With r2SCAN+rVV10, we obtain for wurtzite ZnS alloyed with Mg at 16.7% of the cation sites (stress-free, one Zn40Mg8S48 SQS, homogeneous ferroelectric reversal along the path through the layered-hexagonal nonpolar reference) a V/N_cation at the transition state of 39.40 Å³, a (c/a)_TS of 1.425 and a theoretical bandgap (at the transition state) of 2.02 eV.

Calculations on chlorine interstitial (Cl_i) in amorphous In-Zn oxide with In:Zn = 2:1 (mean over sites, E_F = E_c, versus ½Cl2) with HSE06 (relaxed in HSE06) (remark: a learned potential made the glass; not checked against measurements) yield a formation energy of the defect in the -1 charge state of -0.51 eV.

With r2SCAN, we obtain for HfC [Fm-3m] (in tension along [100], other stresses relaxed) a smallest Christoffel matrix eigenvalue ρv² over all directions at 5% tensile strain of 150.4 GPa and a smallest Christoffel matrix eigenvalue ρv² over all directions at 7.5% tensile strain of 123.0 GPa.

With HSE06, we obtain for Mg at the Si position paired with a Si-on-C antisite defect in 4H-carborundum (h site of Si, k site of C, net magnetization 2 μB in the +2 charge state and 1 μB in the +1 charge state, +2 charge state in a metastable structure) (remark: it has rearranged away from the named sites; one charge is never the lowest (negative U)) a configuration-coordinate difference ΔQ between the q = +2 and q = +1 equilibrium geometries of 2.32 amu^½ Å and a maximum atomic displacement between charge states +2 and +1 of 0.31 angstrom.